[r²SCAN] cobalt chromium selenide (CoCrSe3) [Cmc21]: NN Co–Se separation = 2.48 Å, NN Cr–Se separation = 2.49 Å
[r²SCAN] barium uranium nickel arsenide (BaUNi2As2) [P-3m1]: ΔH_f = -0.88 eV atom⁻¹
[r²SCAN] CaAg2SiS4 [I222]: bulk modulus B_0 = 48 GPa
[r²SCAN] Ca7Sn3O2 [Cmmm]: Fermi-level density of states g(E_F) in the presence of SOC = 0.34 per eV per atom